First-principles data

orthorhombic Mg₂SrLi₂P [Cmcm] was studied in r2SCAN, where its formation energy equals -0.5 eV/atom. Within r2SCAN+rVV10 with independent particles and r2SCAN+rVV10's gap, where absorption reaches 1 per μm, Li4CdP2 [R3m] is found to have a photon energy at which absorption reaches 1 per μm of 1.67 eV. hexagonal TaN [P6̄2m] was studied in r2SCAN, where its resistivity at 300 K of a square wire 8 nm wide in r2SCAN equals 30.8 μΩ cm. Within r2SCAN, orthorhombic Hg₂AgAsBr₂ [Pna2₁] is found to have a hole mass in the heaviest direction of 4.01 mₑ, a holes' distance to the next band at their edge of 0.31 eV, an electrons' least distance to the next band, among the states near their edge of 1.37 eV, a holes' least distance to the next band, among the states near their edge of 0.00 eV, a distance from the electrons' edge to the other spin's of 0.00 eV and a distance from the holes' edge to the other spin's of 0.00 eV. Within r2SCAN, of the electrons alone, at long wavelengths, tetragonal TiSrN₂ [P4/nmm] is found to have a refractive index of 2.692 and a birefringence of 0.176. Within r2SCAN, half-Heusler YPdBi [F-43m] is found to have a density of 8.98 g/cm³, an energy above competing phases of -144 meV/atom and a cohesive energy of 4.55 eV/atom. Within r2SCAN, for the best-conducting or the mean polarisation, Y2HgO2 [I4/mmm] is found to have an energy of the lowest plasmon for the best-conducting or the mean polarisation of 3.36 eV. Within r2SCAN, Ti2NbC3 [P63/mmc] is found to have an energy above competing phases of 52 meV/atom and a states at Fermi level of 0.39 per eV per atom.